Relaxed structures from a DFT study of Ga on In's site at the In core of the 90° Shockley partial in InP (F-43m)

They can include metastable forms and reference structures, such as a clean host or a free molecule. Learned potentials proposed many of the starting structures, and made any amorphous part.

The defect in the dipole's cell (GaIn287P288), relaxed in r2SCAN:
576
Lattice="20.4103 -20.5032 0.021 22.9027 20.5032 -0.0398 0 0 16.707" pbc="T T T"
P 11.416 -10.665 0.023
P 21.137 -7.263 0.002
P 28.304 -7.276 0
In 8.951 -6.363 0.017
In 23.546 -6.4 -0.001
In 30.701 -6.439 0.022
P 30.781 -3.871 0.009
P 37.688 -3.937 -0.001
P 8.855 -3.809 0.016
P 23.695 -3.839 -0.005
In 3.963 -2.975 0.006
In 18.931 -2.986 -0.003
P 19.364 -0.452 -0.008
In 1.106 0.427 0.002
In 8.215 0.448 0.04
P 36.877 2.936 -0.007
P 22.068 2.99 -0.012
In 17.376 3.903 -0.008
In 24.485 3.865 -0.014
P 17.443 6.446 0.003
P 24.599 6.42 -0.007
P 31.883 6.362 0.039
In 19.833 7.283 -0.006
In 27.019 7.267 0
In 34.306 7.255 -0.007
P 12.633 9.756 -0.016
P 19.842 9.833 0.002
P 27.053 9.829 -0.006
In 15.026 10.605 0.03
In 22.237 10.694 -0.01
In 29.472 10.688 0.008
P 22.183 13.252 -0.016
P 29.44 13.251 -0.014
In 17.384 14.016 -0.004
In 24.588 14.106 -0.021
In 19.634 17.49 -0.032
P 3.53 -0.439 0.067
In 31.865 3.782 0.113
P 14.999 13.158 0.086
In 14.544 0.599 0.199
In 33.183 -3.092 0.288
P 33.93 -0.619 0.902
In 12.039 0.639 1.437
P 36.003 -0.631 1.743
P 12.756 -3.715 1.933
P 11.358 3.101 1.879
In 12.673 -6.293 2.032
P 30.051 -0.501 2.006
In 25.387 0.444 1.991
In 40.845 0.448 2.039
In 6.797 3.896 2.007
In 13.752 3.945 2.018
In 9.08 7.237 2.004
In 23.223 17.511 2.049
P 22.838 20.057 2.046
P 17.626 -17.506 2.088
In 20.039 -16.648 2.093
P 19.913 -14.094 2.092
P 27.085 -14.063 2.061
In 15.03 -13.263 2.098
In 22.32 -13.241 2.089
P 15.035 -10.684 2.094
P 22.285 -10.684 2.087
P 29.455 -10.716 2.063
In 31.856 -9.912 2.084
In 10.215 -9.758 2.116
In 17.464 -9.823 2.095
In 24.685 -9.824 2.087
P 31.843 -7.372 2.09
P 17.517 -7.256 2.1
P 24.72 -7.268 2.085
P 10.232 -7.172 2.103
In 19.944 -6.404 2.093
In 27.122 -6.43 2.084
P 27.228 -3.87 2.075
P 5.225 -3.809 2.105
P 20.1 -3.844 2.097
In 36.512 -3.145 2.101
In 22.524 -2.968 2.08
In 29.622 -3.043 2.093
In 7.649 -2.901 2.135
In 15.282 -2.927 2.059
P 15.903 -0.44 2.118
P 22.947 -0.427 2.058
In 4.787 0.432 2.127
In 18.276 0.425 2.106
P 4.425 2.981 2.054
P 18.501 2.982 2.081
P 25.706 2.992 2.062
In 35.544 3.723 2.08
In 28.161 3.825 2.072
In 20.894 3.853 2.083
P 35.507 6.32 2.069
P 21.004 6.41 2.085
P 28.243 6.393 2.082
P 13.838 6.476 2.079
In 30.676 7.243 2.132
In 16.243 7.261 2.09
In 23.404 7.28 2.084
P 16.242 9.806 2.114
P 23.437 9.84 2.082
P 30.706 9.824 2.096
In 18.632 10.66 2.092
In 25.847 10.701 2.081
P 18.583 13.213 2.093
P 25.813 13.262 2.071
In 20.969 14.085 2.075
In 28.23 14.133 2.077
P 20.835 16.641 2.057
In 34.222 -6.548 2.22
P 7.244 -0.36 2.242
P 33.033 2.884 2.251
P 34.164 -4.008 2.408
In 32.352 0.415 2.651
P 12.301 -0.387 3.833
In 28.83 0.427 4.038
In 37.083 0.427 3.992
In 11.639 -2.86 4.081
P 26.446 -0.442 4.13
P 39.562 -0.437 4.057
In 1.136 0.434 4.148
P 14.89 2.977 4.099
P 36.85 2.971 4.149
P 7.877 3.103 4.137
In 39.29 3.841 4.13
In 10.267 3.934 4.062
P 10.258 6.475 4.114
P 24.437 16.65 4.141
In 19.637 17.526 4.133
P 21.243 -17.517 4.175
In 23.649 -16.662 4.17
P 16.276 -14.103 4.18
P 23.51 -14.109 4.175
In 25.906 -13.255 4.168
In 18.698 -13.246 4.179
P 11.42 -10.676 4.196
P 18.677 -10.686 4.178
P 25.856 -10.703 4.17
In 28.258 -9.894 4.156
In 13.834 -9.763 4.174
In 21.091 -9.832 4.176
P 21.14 -7.273 4.175
P 28.252 -7.348 4.168
P 13.861 -7.179 4.154
In 30.66 -6.601 4.184
In 16.312 -6.362 4.184
In 23.545 -6.404 4.171
In 9.03 -6.227 4.193
P 30.641 -4.076 4.164
P 37.702 -3.905 4.204
P 16.432 -3.799 4.192
P 23.687 -3.848 4.167
P 9.064 -3.62 4.196
In 3.939 -2.987 4.183
In 18.899 -2.964 4.179
In 26.092 -2.99 4.161
P 3.54 -0.444 4.171
P 19.359 -0.432 4.235
In 14.701 0.404 4.187
In 21.789 0.436 4.177
P 29.355 2.947 4.184
P 22.082 2.987 4.166
In 17.286 3.829 4.151
In 24.5 3.856 4.155
P 17.403 6.388 4.177
P 24.615 6.419 4.165
P 31.879 6.354 4.244
In 19.798 7.247 4.171
In 34.309 7.24 4.164
In 12.652 7.285 4.167
In 27.034 7.282 4.166
P 12.64 9.825 4.173
P 19.825 9.804 4.175
P 27.08 9.851 4.165
In 15.049 10.611 4.21
In 22.221 10.676 4.17
In 29.502 10.737 4.175
P 22.173 13.234 4.163
P 29.51 13.319 4.159
In 17.392 14.042 4.188
In 24.576 14.095 4.157
In 31.849 3.774 4.333
P 15.025 13.151 4.264
In 8.356 0.585 4.384
In 32.926 -3.129 4.487
P 32.253 -0.638 5.127
In 10.839 0.594 5.657
P 30.174 -0.635 5.948
P 36.122 -0.502 6.137
In 40.82 0.434 6.146
In 29.584 -3.13 6.237
In 25.358 0.457 6.247
P 11.419 3.047 6.151
P 18.465 2.98 6.247
In 20.874 3.839 6.246
In 13.812 3.856 6.218
In 28.125 3.855 6.245
P 13.834 6.413 6.237
In 9.068 7.269 6.216
P 25.802 13.243 6.243
In 20.971 14.094 6.248
In 28.216 14.108 6.241
P 20.833 16.654 6.225
In 23.222 17.524 6.227
P 22.85 20.075 6.192
P 17.606 -17.516 6.259
In 20.028 -16.662 6.262
P 19.905 -14.104 6.268
P 27.083 -14.067 6.272
In 22.315 -13.254 6.265
In 15.073 -13.218 6.27
P 15.052 -10.651 6.259
P 22.279 -10.695 6.266
P 29.451 -10.687 6.257
In 31.853 -9.882 6.287
In 10.217 -9.759 6.281
In 17.48 -9.812 6.265
In 24.679 -9.833 6.256
P 17.53 -7.252 6.258
P 24.708 -7.279 6.261
P 31.844 -7.34 6.298
P 10.23 -7.172 6.278
In 27.113 -6.462 6.26
In 19.955 -6.403 6.262
In 12.669 -6.286 6.261
P 27.193 -3.905 6.259
P 5.201 -3.843 6.263
P 20.106 -3.847 6.256
P 12.737 -3.7 6.264
In 36.506 -3.05 6.276
In 22.529 -2.977 6.258
In 7.613 -2.918 6.265
In 15.245 -2.906 6.3
P 6.988 -0.432 6.318
P 22.952 -0.438 6.263
In 4.621 0.425 6.298
In 18.11 0.433 6.306
P 4.385 2.983 6.255
P 25.686 3.002 6.255
In 35.639 3.847 6.279
In 6.76 3.886 6.253
P 20.996 6.399 6.257
P 28.232 6.415 6.263
P 35.557 6.407 6.255
In 16.227 7.244 6.269
In 23.399 7.265 6.251
In 30.663 7.27 6.307
P 16.241 9.794 6.296
P 23.432 9.826 6.255
P 30.701 9.843 6.271
In 18.633 10.647 6.265
In 25.843 10.683 6.252
P 18.593 13.199 6.265
In 34.235 -6.532 6.367
P 15.647 -0.368 6.414
P 33.219 2.941 6.432
P 34.19 -3.988 6.485
In 33.843 0.464 6.822
P 10.574 -0.425 8.035
In 29.129 0.433 8.192
In 37.36 0.405 8.169
In 25.895 -13.203 8.344
P 25.873 -10.654 8.348
In 28.279 -9.826 8.344
P 13.89 -7.217 8.329
P 16.482 -3.836 8.346
P 23.697 -3.84 8.348
In 26.105 -2.968 8.342
In 11.271 -2.893 8.261
P 39.746 -0.452 8.28
P 19.357 -0.448 8.344
P 26.644 -0.438 8.26
In 21.761 0.441 8.328
P 36.881 2.938 8.346
P 7.932 2.982 8.321
P 22.058 2.991 8.342
P 29.39 2.976 8.311
P 14.988 3.108 8.335
In 10.292 3.892 8.273
In 17.365 3.899 8.347
In 24.478 3.864 8.34
In 39.298 3.854 8.324
P 10.255 6.439 8.299
P 24.596 6.419 8.347
In 12.656 7.247 8.324
In 19.829 7.281 8.348
In 34.306 7.258 8.347
P 12.648 9.79 8.338
P 27.053 9.828 8.348
In 22.236 10.693 8.344
P 22.183 13.251 8.338
P 29.44 13.251 8.339
In 17.391 14.025 8.349
In 24.587 14.106 8.332
P 24.454 16.663 8.315
In 19.638 17.494 8.322
P 21.22 -17.521 8.356
In 23.618 -16.659 8.36
P 16.282 -14.09 8.361
P 23.512 -14.1 8.356
In 18.704 -13.238 8.36
P 11.416 -10.661 8.376
P 18.677 -10.677 8.358
In 13.841 -9.789 8.353
In 21.093 -9.825 8.355
P 21.14 -7.264 8.355
P 28.304 -7.271 8.353
In 8.951 -6.359 8.37
In 16.333 -6.389 8.35
In 23.549 -6.402 8.353
In 30.703 -6.435 8.375
P 30.782 -3.868 8.362
P 37.693 -3.93 8.352
P 8.852 -3.805 8.37
In 3.964 -2.977 8.36
In 18.928 -2.983 8.35
P 3.532 -0.439 8.421
In 1.108 0.427 8.357
In 8.182 0.408 8.39
P 17.439 6.443 8.356
P 31.883 6.363 8.392
In 27.017 7.267 8.353
P 19.841 9.832 8.356
In 15.042 10.625 8.384
In 29.472 10.689 8.361
P 15.006 13.174 8.44
In 31.866 3.783 8.466
In 33.184 -3.089 8.641
In 14.535 0.595 8.553
P 33.932 -0.617 9.255
In 12.049 0.605 9.832
P 36.004 -0.628 10.095
P 12.749 -3.701 10.29
In 25.387 0.443 10.342
P 17.63 -17.505 10.444
P 19.915 -14.094 10.447
P 27.083 -14.059 10.418
In 22.323 -13.243 10.445
P 15.036 -10.682 10.445
P 22.288 -10.686 10.441
P 29.45 -10.685 10.429
In 31.859 -9.903 10.44
In 17.465 -9.822 10.447
In 24.688 -9.825 10.442
P 31.844 -7.364 10.445
P 24.722 -7.269 10.44
In 19.945 -6.404 10.444
In 27.124 -6.433 10.441
In 12.671 -6.283 10.387
P 27.229 -3.872 10.43
P 20.099 -3.843 10.448
In 22.524 -2.968 10.431
In 29.623 -3.044 10.448
In 15.279 -2.922 10.415
P 30.052 -0.501 10.359
P 22.945 -0.427 10.409
In 40.848 0.45 10.394
P 4.393 2.978 10.424
P 11.413 3.046 10.386
P 18.487 2.985 10.443
P 25.705 2.991 10.413
In 35.546 3.724 10.433
In 28.159 3.825 10.425
In 6.756 3.899 10.382
In 13.777 3.943 10.404
In 20.884 3.853 10.439
P 35.508 6.321 10.422
P 21.001 6.41 10.439
P 28.242 6.393 10.435
P 13.84 6.476 10.433
In 9.066 7.277 10.38
In 16.244 7.262 10.446
In 23.402 7.279 10.437
P 23.436 9.839 10.436
P 30.706 9.825 10.45
In 18.635 10.661 10.446
In 25.846 10.699 10.435
P 18.585 13.214 10.447
P 25.812 13.261 10.425
In 20.971 14.086 10.429
In 28.228 14.131 10.431
P 20.837 16.643 10.411
In 23.225 17.512 10.403
P 22.841 20.059 10.402
In 20.044 -16.648 10.452
In 15.031 -13.262 10.45
In 10.215 -9.755 10.47
P 17.517 -7.255 10.451
P 10.231 -7.168 10.458
P 5.222 -3.812 10.461
In 36.513 -3.142 10.455
In 7.647 -2.909 10.497
P 15.9 -0.435 10.474
In 4.785 0.432 10.486
In 18.273 0.427 10.462
In 30.676 7.243 10.485
P 16.245 9.808 10.468
In 34.224 -6.542 10.575
P 7.238 -0.372 10.612
P 33.034 2.885 10.604
P 34.165 -4.003 10.762
In 32.353 0.416 11.005
P 12.304 -0.388 12.234
In 37.083 0.427 12.346
P 39.562 -0.437 12.409
In 28.83 0.427 12.391
P 21.243 -17.516 12.539
In 23.649 -16.662 12.548
P 16.276 -14.103 12.533
P 23.51 -14.108 12.534
In 25.905 -13.254 12.526
In 18.698 -13.246 12.532
P 11.421 -10.676 12.548
P 18.677 -10.686 12.53
P 25.856 -10.703 12.529
In 28.258 -9.894 12.532
In 13.834 -9.763 12.525
In 21.091 -9.831 12.528
P 21.14 -7.272 12.527
P 28.252 -7.348 12.532
P 13.861 -7.179 12.504
In 30.66 -6.601 12.541
In 16.312 -6.362 12.536
In 23.545 -6.404 12.524
P 30.641 -4.075 12.52
P 16.433 -3.799 12.544
P 23.687 -3.848 12.519
In 3.939 -2.986 12.54
In 18.9 -2.964 12.531
In 26.092 -2.99 12.514
In 11.639 -2.86 12.451
P 3.541 -0.443 12.532
P 26.446 -0.442 12.482
In 1.137 0.435 12.507
In 21.791 0.436 12.529
P 29.355 2.947 12.536
P 14.888 2.978 12.494
P 22.083 2.987 12.516
P 36.85 2.971 12.502
P 7.871 3.11 12.494
In 17.285 3.829 12.526
In 39.29 3.841 12.484
In 10.26 3.942 12.503
In 24.5 3.856 12.506
P 17.404 6.388 12.533
P 24.615 6.419 12.517
P 10.258 6.482 12.472
In 19.799 7.247 12.526
In 34.31 7.24 12.517
In 12.654 7.288 12.521
In 27.034 7.282 12.519
P 12.641 9.827 12.526
P 19.826 9.804 12.531
P 27.08 9.852 12.518
In 22.221 10.677 12.524
In 29.502 10.738 12.529
P 22.174 13.235 12.517
P 29.51 13.32 12.513
In 17.393 14.042 12.541
In 24.576 14.095 12.511
P 24.438 16.65 12.496
In 19.637 17.526 12.487
In 9.031 -6.227 12.55
P 37.702 -3.904 12.557
P 9.064 -3.619 12.559
P 19.361 -0.433 12.588
In 14.711 0.404 12.553
P 31.879 6.354 12.596
In 15.049 10.612 12.563
P 15.026 13.152 12.617
In 8.36 0.595 12.74
In 31.849 3.774 12.686
In 32.926 -3.129 12.843
P 32.253 -0.638 13.481
In 10.835 0.631 14.038
P 30.174 -0.635 14.302
P 36.12 -0.504 14.49
In 40.817 0.433 14.501
P 22.847 20.073 14.547
P 17.602 -17.517 14.615
In 20.023 -16.661 14.62
P 19.902 -14.104 14.623
P 27.084 -14.067 14.629
In 22.312 -13.251 14.621
In 15.072 -13.22 14.622
P 15.052 -10.653 14.61
P 22.276 -10.693 14.62
P 29.457 -10.715 14.625
In 31.852 -9.889 14.643
In 10.217 -9.762 14.635
In 17.48 -9.813 14.617
In 24.676 -9.832 14.612
P 17.53 -7.254 14.61
P 24.706 -7.278 14.616
P 10.232 -7.176 14.633
In 27.11 -6.458 14.618
In 19.954 -6.404 14.614
In 12.672 -6.296 14.617
P 27.191 -3.903 14.614
P 5.206 -3.836 14.618
P 20.107 -3.848 14.608
P 12.744 -3.713 14.622
In 29.583 -3.13 14.592
In 36.504 -3.053 14.629
In 22.529 -2.977 14.61
In 7.616 -2.903 14.628
P 22.954 -0.438 14.615
In 25.359 0.458 14.599
P 4.414 2.987 14.625
P 18.479 2.977 14.607
P 25.688 3.003 14.606
In 20.885 3.84 14.6
In 35.637 3.846 14.632
In 6.795 3.889 14.632
In 13.774 3.857 14.6
In 28.127 3.856 14.598
P 13.833 6.412 14.59
P 20.999 6.4 14.611
P 28.232 6.416 14.616
P 35.556 6.406 14.608
In 9.08 7.234 14.594
In 16.227 7.243 14.623
In 23.402 7.267 14.604
P 16.238 9.792 14.65
P 23.434 9.828 14.609
P 30.701 9.843 14.624
In 18.631 10.645 14.619
In 25.845 10.686 14.606
P 18.591 13.197 14.619
P 25.805 13.246 14.597
In 20.97 14.093 14.602
In 28.219 14.113 14.594
P 20.832 16.652 14.579
In 23.221 17.523 14.581
P 31.843 -7.347 14.654
In 34.233 -6.537 14.721
In 15.25 -2.91 14.655
P 7 -0.412 14.689
In 4.628 0.427 14.656
In 18.119 0.431 14.662
P 11.354 3.096 14.651
In 30.663 7.269 14.66
P 34.188 -3.992 14.839
P 15.658 -0.374 14.774
P 33.217 2.94 14.785
In 33.842 0.463 15.176
P 10.579 -0.448 16.382
In 29.128 0.434 16.545
In 37.358 0.403 16.523
In 11.277 -2.91 16.616
P 39.743 -0.456 16.633
P 26.643 -0.435 16.614
Ga 10.288 3.901 16.628
P 21.223 -17.521 16.71
In 23.622 -16.658 16.714
P 16.279 -14.09 16.715
P 23.511 -14.099 16.709
In 18.701 -13.237 16.714
In 25.895 -13.203 16.699
P 18.674 -10.676 16.711
P 25.872 -10.654 16.702
In 13.843 -9.796 16.706
In 21.09 -9.823 16.709
In 28.28 -9.833 16.698
P 13.894 -7.226 16.682
In 16.335 -6.394 16.704
P 16.486 -3.841 16.7
In 26.102 -2.964 16.696
In 21.767 0.441 16.683
P 8.082 3.043 16.673
P 29.39 2.976 16.665
P 15.003 3.109 16.684
In 39.293 3.854 16.678
P 10.256 6.291 16.65
In 12.631 7.207 16.676
P 24.454 16.662 16.668
